Computed values

crystal; case; method; remark; adsorption energy (negative if bound) [eV]
CO on fluorinated bixbyite In2O3(111) (10.1 F/nm²); undissociated, 0.56 molecules/nm²; ωB97M-V//r2SCAN+rVV10; "not checked against measurements; one of several forms of this termination"; -0.54